compound & space group & method & transverse elastic wave velocity in the polycrystal [km s⁻¹] & Debye temperature from elastic constants [K] \\
\hline
Mn2CoPd3Ni9 & Cm & PET-OMat-S (machine-learned potential) & 2.801 & 405.8 \\